Formula & Symmetry & Theory & Result & experiment \\
\hline
rhombohedral SmCrO$_3$ & R-3c & DFT (PBE) & calculated density 7.31 g/cm3; decomposition energy (negative if stable) 28 meV atom⁻¹ & SmCrO3 (perovskite, Pnma): density 7.352 g/cm³ (from unit-cell volume) \\
monoclinic PbNiF$_4$ & C2/c & r2SCAN+U & formation energy from the elements -2.4 eV/atom & - \\
rhombohedral MnSnF$_6$ & R-3 & DFT (r2SCAN) & computed lowest direct bandgap 2.20 eV & - \\
tetragonal Rb$_2$Eu$_2$Po$_2$O & I4/mmm & r2SCAN+rVV10 & atomic volume 34 Å³/atom & - \\
orthorhombic Yb$_3$O$_4$Br & Cmcm & r2SCAN+rVV10 & net magnetization 0.4 μ_B/atom & - \\
trigonal Ba$_3$Sb$_2$ & P-3m1 & r2SCAN+rVV10 & formation energy from the elements -1.3 eV/atom & Ba3Sb2 (phase not stated): formation enthalpy -733 kJ/mol \\
2H-barium nickelate & - & r2SCAN+rVV10 & G 33 GPa; E 90 GPa & - \\
cubic Au$_3$Al$_4$ & I-43d & DFT (PBE) & net magnetization 0.0 μ_B/atom & - \\
orthorhombic KV$_2$F$_5$ & Imm2 & r2SCAN+U & atomic volume 18 Å³/atom & - \\
rhombohedral NaFe$_2$OsO$_6$ & R3 & r2SCAN+rVV10 & atomic volume 11 Å³/atom & - \\
cubic MoSCl & F-43m & DFT (r2SCAN) & computed band gap E$_g$ 1.1 eV & - \\
hexagonal Zr$_2$TlC & P6$_3$/mmc & DFT (r2SCAN) & net magnetization 0.0 μ_B/atom & - \\